titanium zirconium carbide Ti4ZrC4 (I4/m) by PET-MAD-S 1.6 (machine-learned potential) -> ΔH_f -0.99 eV atom⁻¹
Co1 S3 Sb1 (C2/m) by PET-OMat-S (machine-learned potential) (remark: doubtful: it includes the strain energy of another functional's geometry) -> ΔH_f -0.15 eV atom⁻¹
CoPS (Pca21) by HSE -> ΔH_f -0.61 eV atom⁻¹
Sc-Pd-Bi compound ScPd6Bi (P4/mmm) by HSE (remark: doubtful: it includes the strain energy of another functional's geometry) -> ΔH_f -0.73 eV atom⁻¹
Ta-Nb-W-Co compound Ta2NbWCo8 (P-4m2) by GGA-PBEsol -> ΔH_f -0.18 eV atom⁻¹
PuFe2 (P63/mmc) by r²SCAN (remark: doubtful: the cells may be in different spin or electronic states, so their differences needn't come from the stated change) -> ΔH_f 0.88 eV atom⁻¹ [experiment: PuFe2 (ζ): formation enthalpy -27.3 kJ/mol, or -0.0943 eV/atom]
Br2 N1 Sb1 Sr4 (P21/m) by AM05 (remark: doubtful: it includes the strain energy of another functional's geometry) -> ΔH_f -1.48 eV atom⁻¹
cesium vanadium chloride CsVCl6 (F-43m) by MS-B86bl -> ΔH_f -1.24 eV atom⁻¹
calcium nickel chloride CaNiCl4 (I4/mcm) by GGA-PBEsol -> ΔH_f -1.43 eV atom⁻¹
cubic Pb2ScTaO6 (Fm-3m) by r²SCAN -> ΔH_f -2.61 eV atom⁻¹
Ge1 In4 Se8 Sn1 (R3m) by r2SCAN-L -> ΔH_f -0.48 eV atom⁻¹
Br1 F3 K4 (Pmmm) by r²SCAN -> ΔH_f -2.62 eV atom⁻¹
Nb3Al4 (I4/mmm) by PET-OMAD-S (machine-learned potential) -> ΔH_f -0.14 eV atom⁻¹
gold bismuth oxide AuBi3O6 (P2/m) by SevenNet-l3i5+D3(BJ) (machine-learned potential) -> ΔH_f -1.02 eV atom⁻¹
LuCu6N8 (Fm-3m) by optB86b-vdW (remark: doubtful: it includes the strain energy of another functional's geometry) -> ΔH_f 0.59 eV atom⁻¹
silver tin arsenide AgSnAs (C2) by r²SCAN -> ΔH_f 0.10 eV atom⁻¹
ordered PtTe0.5Se0.5 (P4/mmm) by MACE-MPA-0 (machine-learned potential) -> ΔH_f -0.12 eV atom⁻¹
ZnHg2S2Se (Cmc21) by DFT-LDA (remark: doubtful: it includes the strain energy of another functional's geometry) -> ΔH_f -0.45 eV atom⁻¹
Ag1 Fe2 Sb1 Te4 (Aem2) by r²SCAN (remark: not the ground state) -> ΔH_f 0.05 eV atom⁻¹
Mo4CrMn3 (P4/mmm) by r²SCAN (remark: doubtful) -> ΔH_f 0.21 eV atom⁻¹
Sn4GeSi3 (P3m1) by MACE-MPA-0 (machine-learned potential) -> ΔH_f 0.14 eV atom⁻¹
Au1 Ca2 I1 O2 (R-3m) by LAK (remark: doubtful: it includes the strain energy of another functional's geometry) -> ΔH_f -2.19 eV atom⁻¹
hafnium carbide Hf3C2 (P-3m1) by r²SCAN -> ΔH_f -0.92 eV atom⁻¹
Bi4 Cs1 K1 Mg4 Na2 (I4mm) by HSE -> ΔH_f -0.52 eV atom⁻¹